First-principles data

Compound, System, Method, Remark, 33 component of the piezoelectric stress tensor e [C/m²], 31 component of the piezoelectric stress tensor e [C/m²], 15 component of the piezoelectric stress tensor e [C/m²], "Effective piezoelectric stress coefficient e31,f of a clamped film [C/m²]"
wurtzite-type Al₀.₇₅Sc₀.₂₅N with zinc substituted on 2.08% and hafnium on 2.08% of the cation sites, "stress-free, Al₃₄Sc₁₂HfZnN₄₈ SQS supercell, one configuration, monodomain", DFT-HSE06, not checked against measurements, 2.25, -0.69, -0.27, -1.89